Crystal, Case, Functional, Remark, Principal ¹³⁹La hyperfine coupling of smallest magnitude [MHz], Intermediate-magnitude principal value of the HFC tensor A(¹³⁹La) [MHz], Principal ¹³⁹La hyperfine coupling of largest magnitude [MHz]
hexagonal lanthanum oxide, "chromium replacing lanthanum, charge -2, spin 5/2, about C1 symmetry, nucleus: La with 7 O at 2.35 to 2.95 Å, 3.37 Å from the atom with the most spin, mean of 2 alike", HSE06, hardly checked against measurements for such a metal; this charge is never the stable one; the ground state is unsure; the isotropic part lacks core polarization, 1.23, 1.38, 3.50